Computed values

With EAM (force field), we obtain for the (001) surface of TaW2Mo8 (C2/m) (11.9 Å film) a surface energy of 2.91 J/m².